CCHCHC* dissociation into CHCHC* and C* on Mo(321)
functional: optB88-vdW//rev-vdW-DF2
remark: not checked against measurements
reaction energy at infinite separation of the adsorbed species: -0.07 eV

ligand dissociation step RuO(Me-amd)(ad) → RuO(ad) + Me-amd(ad) on ruthenium (10-15), Me-amd: N,N'-dimethylacetamidinate
functional: r2SCAN+rVV10//rev-vdW-DF2
remark: this method puts whole depositions too far uphill
reaction energy at infinite separation of the adsorbed species: -0.43 eV